Calculated properties

With rev-vdW-DF2, we obtain for a parallel bilayer of CdI2-type ZnBr2 on GaSe in AbbA CaB stacking (stacking sequence read from the bottom up, capital letters denote anions, lattice-matched by strain) (remark: not checked against measurements; sensitive to the choice of valence shells) an E_rel vs. AbbA BcA stacking of 1.14 meV per unit cell and a van der Waals gap (distance between facing atomic planes) of 3.245 angstrom.